Li2O (space group Pn-3m) by GGA-PBE => density 1.371 g/cm³, mean distance to the nearest neighbour 1.805 Å, lattice constant a 4.167 Å, mean distance from the Li site to its 2 nearest neighbours 1.805 Å [expt.: Li2O (Fm-3m): density 2.012 g/cm³ (given as specific gravity)]
titanium nitride, -0.5% axial strain in the [001] direction by r²SCAN (remark: without LO-TO splitting) => top optical phonon 535 cm⁻¹